Computed values

freestanding ZrO₂ membrane with (101) faces and 6 cation layers, derived from the tetragonal P42/nmc polymorph, indexing cell 3.6 × 3.6 × 5.2 Å, 1×2 surface supercell, bare faces, 2 Al-for-Zr and 1 O vacancy per 91 Å² cell, centrally placed dopants; r2SCAN+rVV10 (remark: not checked against measurements); mean effective coordination number of Al: 4.0; mean bond length of Al: 1.820 Å; mean Bader charge of Al: 2.50 e; shortest distance from Al to Al: 5.14 Å; shortest distance from Al to O vacancy: 4.06 Å; mean change in the bond vectors far from the dopants: 0.12 Å